compound; symmetry; case; functional; remark; result
gaseous SnH2Et; -; name: ethyldihydridotin; G0W0@ωB97X-D3(BJ)//ωB97X-D3(BJ); not checked against measurements; "vertical ionization energy from occupied level 7 (counted from the HOMO, degenerate levels as one) 13.2 eV; vertical ionization energy from occupied level 8 (counted from the HOMO, degenerate levels as one) 14.4 eV; vertical ionization energy from occupied level 9 (counted from the HOMO, degenerate levels as one) 15.5 eV; vertical ionization energy from occupied level 10 (counted from the HOMO, degenerate levels as one) 15.9 eV; vertical ionization energy from occupied level 11 (counted from the HOMO, degenerate levels as one) 16.4 eV; vertical ionization energy from occupied level 12 (counted from the HOMO, degenerate levels as one) 20.4 eV"
the gas-phase dissociative ionization e⁻ + MoCl2(PMe3) → MoCl2⁺ + PMe3 + 2 e⁻; -; -; CCSD(T)//ωB97X-D3(BJ); not checked against measurements; thermochemical reaction threshold ΔE(0 K) 10.43 eV
cleavage by aqueous H3PO4 of the Si–N bond of SiF2-NH in cyclic SiF2NH(SiH2NH), a cluster model for silicon nitride; -; associative pathway, 3 additional explicit waters, etchant concentration 1 mol/L; PBE0-D3(BJ)/SMD//B3LYP-D4; this method missed its lab check; "free energy ΔG at 25 °C of transition state 4 (formation of the Si-O bond) relative to the free reactants -18.7 kJ mol⁻¹; G(INT4, adduct) − G(separated reactants) at 25 °C -93.5 kJ mol⁻¹; free energy of TS5 (Si-N bond breaking) at 25 °C with respect to the separated reactants -78.6 kJ mol⁻¹; ΔG(separated reactants → product complex) at 25 °C -94.5 kJ mol⁻¹"
HCOOH* → HCOO* + H* on Mo(321) precovered with 3.0 (CH3)3CN/nm²; -; lateral cell area: 1.67 nm²; rev-vdW-DF2; "this method missed its lab check on clean surfaces' barriers; the layer has a lower arrangement that the search missed; counts from the reactant's rearranged layer; the search may have missed a lower arrangement of the layer; any barrier to entering the layer is left out"; Ea,app (from the gas-phase reactant) -0.98 eV
gas-phase dissociation ZrH(iPr)3⁻ (rearranged) → Zr(iPr)3 + H⁻; -; -; ωB97M-V//ωB97X-D3(BJ); not checked against measurements; dissociation energy at 0 K 2.81 eV
hydroxylated (-111) face of monoclinic-phase HfO2 bearing 2.3 terminal and 2.3 bridging OH groups per square nanometer; -; "O atom (in C8H19HfO3; bonded to C and Hf) of the adsorbed product of the step O-Hf(OtBu)3* + H2O → O-Hf(OH)(OtBu)2* + tBuOH (earlier: Hf(OtBu)4 binds at O-H and loses OtBu as tBuOH), θ = 0.76 nm⁻²"; r2SCAN ΔSCF on r2SCAN+rVV10 geometries; "not checked against measurements; the product may have lower forms"; "core-level O 1s binding-energy shift (relative to O bonded to C and Hf in gaseous Hf(OtBu)4) 0.06 eV; initial-state part of the O 1s shift (relative to O bonded to C and Hf in gaseous Hf(OtBu)4) 0.92 eV; final-state (screening) part of the O 1s shift (relative to O bonded to C and Hf in gaseous Hf(OtBu)4) -0.86 eV"
orthorhombic-phase (100) Hf0.5Zr0.5O2 on top of a-SiO2; -; "O atom (bonded to 2 Si at 1.62 to 1.63 Å with an angle of 143°; 5.2 Å from the defect's centre; 4.5 Å into the amorphous SiO2 from the other interface) at an O vacancy (charge 0; 4.6 Å into the amorphous SiO2 from the interface) in a stack"; r2SCAN ΔSCF on HSE06 geometries; "atoms' shifts narrowly missed their lab check; one small model of the interface; the alloy is an ordered stand-in; includes this model's interface dipole"; O 1s core-level shift vs. the average line in pristine orthorhombic Hf0.5Zr0.5O2 1.77 eV
atomically adsorbed hydrogen on Cl-covered RuAl(100) (Al-terminated, initial Cl coverage 5.6 per nm²); -; lateral cell area: 1.07 nm²; optB88-vdW//rev-vdW-DF2; "the same calculation in rev-vdW-DF2 missed its lab check on clean surfaces; the search may have missed a lower arrangement of the layer"; "formation energy with H2(g) as the reference state -0.29 eV; change in adsorption energy relative to the clean surface (positive = weaker binding) -0.04 eV"
β-gallia; -; P incorporated on the O sublattice, charge +1, at a 3-fold site of O, Cs symmetry, atom: the defect's P, with 1 O and 3 Ga as neighbours; DFT (r2SCAN); -; "largest eigenvalue of the on-site force-constant matrix (all other atoms held fixed) 26.9 eV/Å²; second-largest eigenvalue of the single-atom Hessian (all other atoms frozen) 23.3 eV/Å²; on-site force constant along the softest direction (all other atoms fixed) 23.1 eV/Å²"
HfO2 in the antipolar Pbca structure, dual-substituted on the cation sublattice with 6.25% La and 6.25% Ta; -; coherent with the (001) plane of the polar phase at -2% biaxial strain, in its own most stable orientation, one SQS supercell (Hf28La2Ta2O64); HSE06 on r2SCAN+rVV10 geometries; not checked against measurements; "top of the occupied states relative to that of the polar orthorhombic Pca2_1 film, anion-aligned -0.06 eV; anion-aligned conduction band edge, with the polar Pca21 film's conduction band edge as zero -0.19 eV"
the aqueous half-reaction [WOF5(OH)]²⁻ + H⁺ + e⁻ ⇌ [WOF5]²⁻ + H2O; -; -; ωB97M-V/C-PCM//B3LYP-D4 with no outer waters; the same calculation in ωB97M-V/SMD missed its lab check; E°_red (vs. SHE) 0.45 V
hexagonal lanthanum(III) oxide; P-3m1; Bi incorporated on the La sublattice, total magnetic moment 0 μB for q = +2 and 1 μB for q = +1; hybrid DFT (HSE06); "one charge is never the lowest (negative U); one vibration describes it poorly; such barriers missed their lab check, and real ones can be far lower"; "classical electron-capture energy barrier from the crossing of the configuration-coordinate curves, initial charge +2 1.29 eV; non-radiative electron-capture barrier by Marcus theory, starting from charge state +2 0.36 eV"
zircon-type ZrSiO4; -; vacant O site neighboring a vacant O site, charge +1, spin 1/2, about C2v symmetry, nucleus: Si with 4 O at 1.63 to 1.65 Å, 5.47 Å from the atom with the most spin, mean of 2 alike; hybrid DFT (HSE06); -; "Voronoi spin population of the atom 0.003 electrons; local s-channel spin population (PAW-sphere projection) 0.001 electrons; integrated p spin density inside the atomic PAW sphere 0.001 electrons; d-orbital spin population in the atom's PAW sphere 0.001 electrons"
rhombohedral lanthanum aluminum oxide; -; vanadium incorporated on the Al sublattice, total magnetic moment 1 μB for q = +1 and 2 μB for q = 0; HISS; such values missed their lab check; FWHM at 0 K of the luminescence from electron capture by a centre of charge +1 0.59 eV
oxidation of the Si-Ge bond in the SiGe cluster model SiF3-Ge(SiH3)3 by aqueous peracetic acid; -; with 3 extra water molecules treated explicitly, 1 mol L⁻¹ etchant, oxidation via a multistep mechanism; PBE0-D3(BJ)/SMD//B3LYP-D4; "this method missed its lab check; the change with temperature is unreliable; ωB97M-V's barriers for Ge and SiGe are far above those from measured etch rates"; log10 of the Eyring rate constant per bond (s⁻¹) at 80 °C and 1 M etchant 4.2
a parallel bilayer of CdI2-type ZnBr2 on ZrS2 sliding from AbC AbC to AbC BcA stacking; -; sites lettered from the bottom, anions in capitals, strained to a common lattice; optB86b-vdW; "not checked against measurements; sensitive to the choice of valence shells"; "interlayer binding energy (AbC AbC stacking) 19.29 meV Å⁻²; sliding barrier starting from the AbC AbC stacking configuration 18.07 meV per unit cell; sliding barrier normalized by interface area, out of AbC AbC stacking 1.537 meV Å⁻²; sliding activation energy out of AbC BcA stacking 6.15 meV per unit cell; peak interlayer shear stress out of AbC AbC stacking 314 MPa"
interstitial H in amorphous In-Ga oxide (In:Ga = 3:1); -; charge +1, as a hydroxyl whose O is bonded to In at 2.12 Å, In at 2.38 Å, In at 2.51 Å, with the next O 1.72 Å from H; DFT (r2SCAN); "a learned potential made the glass; this method's wavenumbers just missed their lab check"; "harmonic O-H stretching frequency 3126 cm⁻¹; oxygen–hydrogen bond length 0.993 angstrom; H Bader charge 0.61 e"
pristine gold (100) surface; -; recoil ejection of Au from the surface, surface-normal outward recoil of the topmost Au (8 Au-Au bonds to the surface), lateral cell 1.35 nm², 0 K; r2SCAN molecular dynamics; not checked against measurements; "estimated outward kinetic energy of the ejected Au atom after a recoil of 4.465 eV 0.13 eV; estimated outward kinetic energy of the ejected Au atom after a recoil of 5.826 eV 1.63 eV"
p(2×2) buckled-dimer reconstruction of clean Ge(100); -; band of the symmetric N-C stretch of CH3 bonded to N (one mode per cell) at the reacting site after the step SiMe3(NMe2) → SiMe3* + NMe2*, A_cell = 1.3 nm²; rev-vdW-DF2; the product may have lower forms; ν̃_harm 929 cm⁻¹
Mo interstitial in a-Ge2As3Se5; -; averaged over cells with only the lowest-energy site of each counted; r2SCAN+rVV10 on r2SCAN geometries; "not checked against measurements; a learned potential made the glass; the guest binds to a flaw of the glass in some cells"; "(3+/+) transition level above the valence band 0.07 eV; (+/0) donor level above the valence band 0.11 eV"
diffusion of the Si vacancy along the Σ5 (310)[001] symmetric tilt grain boundary in fluorite CoSi2; -; -; RPBE; not checked against measurements; segregation energy referenced to the identical defect in bulk CoSi2 (negative values favor segregation) -1.20 eV
ZnInGaO4; R3m; Mn on In's site, ordered model, charge +1, 3 unpaired electrons, no free-carrier scattering, 1e20 defects/cm³; HSE06 (partly with r2SCAN force constants) + T-matrix and Boltzmann transport; "the same calculation in r2SCAN missed its lab check on dopants that give free carriers; the defect's scattering is probably a little low; leaves out scattering by the defect's spin or reorientation; the change in the bonds probably reaches beyond the atoms calculated; the real, disordered material conducts heat much less well"; "mean phonon relaxation rate due to defect scattering at 0.5 THz 0.012 ns⁻¹; mean phonon relaxation rate due to defect scattering at 1 THz 0.19 ns⁻¹; mean phonon relaxation rate due to defect scattering at 1.5 THz 1.0 ns⁻¹; mean phonon relaxation rate due to defect scattering at 2 THz 3.0 ns⁻¹; mean phonon relaxation rate due to defect scattering at 3 THz 48 ns⁻¹; mean phonon relaxation rate due to defect scattering at 4 THz 56 ns⁻¹"
α-cristobalite SiO2(101) with 4.9 single silanols per nm²; -; band of the Si-O stretch of OH bonded to Hf and Si (one mode per cell) at the reacting site after the step O-HfI3* + H2S → O-HfI2(SH)* + HI (earlier: HfI4 binds at O-H and loses I as HI), 1.6 nm² cell; r2SCAN+rVV10; "such values missed their lab check in r2SCAN+rVV10; the product may have lower forms"; "ν̃_harm 812 cm⁻¹; vibrational wavenumber in the harmonic approximation with hydrogen exchanged for deuterium 791 cm⁻¹"
perovskite-structured GdScO3; -; (111) film, 0% epitaxial strain, P21/c structure, pseudocubic cell with a ≤ b ≤ c; PBEsol on r2SCAN+rVV10 geometries; "this method missed its lab check; functionals give different space groups"; "optical dielectric constant along the a axis 4.66; clamped-ion permittivity along the b axis 4.94; optical-frequency dielectric constant for E ∥ c 4.94"